First-principles data

CoIr in P-3m1, 3 + 3 superlattice by GGA-PBE → net moment 0.9 μB per atom
CoPtNi in P3m1 by PW91 → net moment 0.9 μB per atom